Calculated properties

With DFT-PBEsol, we obtain for Ba4Nb25O40 (space group P2/m) a ΔHf of -2.55 eV per atom. With r2SCAN, harmonic, we obtain for orthorhombic lanthanum yttrium oxide a highest q = 0 phonon frequency from the analytic part of the r2SCAN dynamical matrix of 608 cm⁻¹, a largest imaginary phonon frequency (r2SCAN, given as negative, 0 if none) of -15 cm⁻¹, a min. optical phonon freq. at Γ (DFT-r2SCAN, neg. if imag.) of 64 cm⁻¹, a highest phonon frequency calculated with r2SCAN of 612 cm⁻¹ and a lowest cell-doubling phonon frequency (r2SCAN, negative if imaginary) of -15 cm⁻¹. With G0W0 from r2SCAN, we obtain for tetragonal Al2BeSiN4 (space group I-42m) a calculated direct–fundamental quasiparticle gap difference (G₀W₀, electron–hole interaction neglected) of 0.00 eV. With DFT-HSE06, we obtain for CuMg2AlTe4 (space group I-42m) a calculated minimum vertical gap between the valence and conduction bands of 2.50 eV and a calculated band gap in the presence of spin-orbit coupling of 2.28 eV.